isolated Mo adatom on Mo(110) with 0.25 ML of Pd substituted into the surface layer; transition-state theory on r2SCAN+rVV10 (remark: not checked against measurements; the added element's arrangement is assumed; the prefactor is assumed, and may be tenfold off); rate constant k_ex(25 °C) per path for exchange with a surface atom 5.7e-06 s⁻¹; rate constant k_ex(100 °C) per path for exchange with a surface atom 0.021 s⁻¹; rate constant k_ex(250 °C) per path for exchange with a surface atom 250 s⁻¹; rate constant k_ex(400 °C) per path for exchange with a surface atom 46000 s⁻¹
single Cu self-adatom on Cu(100) under 1.5% biaxial compression; transition-state theory on PBEsol with r2SCAN+rVV10's prefactor (remark: not checked against measurements; the prefactor is assumed, and may be tenfold off); rate constant k_ex(25 °C) per path for exchange with a surface atom 2.3e-06 s⁻¹; rate constant k_ex(100 °C) per path for exchange with a surface atom 0.010 s⁻¹; rate constant k_ex(250 °C) per path for exchange with a surface atom 150 s⁻¹; rate constant k_ex(400 °C) per path for exchange with a surface atom 31000 s⁻¹